Calculated properties

formula  symmetry  case  method  mean distance from Co to its 12 nearest neighbours [Å]  mean distance from Ni to its 12 nearest neighbours [Å]
monoclinic intermetallic RuRhCoNi  #7  2/2 superlattice  DFT-PBEsol  2.550  2.556